Computed values

With r²SCAN, we obtain for CaF6Rb2Sr (P21/c) a nearest-neighbour Ca–F distance of 2.25 Å, a nearest-neighbour Sr–F distance of 2.39 Å and a nearest-neighbour Rb–F distance of 2.83 Å.
Calculations on C24H16Cd2N18 (P-1) with r²SCAN+rVV10 yield a nearest-neighbour C–H distance of 1.08 Å, a smallest nitrogen–nitrogen separation d_min of 1.16 Å, a nearest-neighbour C–N distance of 1.33 Å and a nearest-neighbour Cd–N distance of 2.27 Å.
With r²SCAN, we obtain for AgAlLa (C2/m) a smallest aluminum–aluminum separation d_min of 2.61 Å, a nearest-neighbour Ag–Al distance of 2.71 Å and a nearest-neighbour La–Ag distance of 3.20 Å.
Calculations on Ba2PdZn4Si3 (P-4m2) with r²SCAN yield a nearest-neighbour Pd–Zn distance of 2.56 Å, a nearest-neighbour Zn–Si distance of 2.56 Å and a nearest-neighbour Ba–Si distance of 3.38 Å.
With r²SCAN+rVV10, we obtain for Ca2PbSnTe4 (I4/mmm) a nearest-neighbour Sn–Te distance of 3.16 Å, a nearest-neighbour Ca–Te distance of 3.19 Å and a nearest-neighbour Pb–Te distance of 3.19 Å.
With r²SCAN, we obtain for Mg4Ni (I4/m) a nearest-neighbour Mg–Ni distance of 2.65 Å.
Calculations on CaCeI6 (C2/c) with r²SCAN+rVV10 yield a nearest-neighbour Ce–I distance of 3.02 Å and a nearest-neighbour Ca–I distance of 3.10 Å.
Calculations on Fe2NiO9Sr3 (P-3m1) with r²SCAN+U yield a nearest-neighbour Fe–O distance of 1.86 Å, a nearest-neighbour Ni–O distance of 1.95 Å and a nearest-neighbour Sr–O distance of 2.70 Å.
With r²SCAN, we obtain for AgLuSe2 (P212121) a nearest-neighbour Ag–Se distance of 2.71 Å and a nearest-neighbour Lu–Se distance of 2.80 Å.
Calculations on Cu2Na2PaSe4 (C2/m) with r²SCAN yield a nearest-neighbour Cu–Se distance of 2.46 Å, a nearest-neighbour Pa–Se distance of 2.86 Å and a nearest-neighbour Na–Se distance of 3.00 Å.
With r²SCAN, we obtain for Au4Cr (I4/m) a smallest gold–gold separation d_min of 2.86 Å and a nearest-neighbour Cr–Au distance of 2.87 Å.
Calculations on BiGa2O2(AsO4) (C2/c) with r²SCAN yield a nearest-neighbour As–O distance of 1.80 Å, a nearest-neighbour Ga–O distance of 1.81 Å and a nearest-neighbour Bi–O distance of 2.24 Å.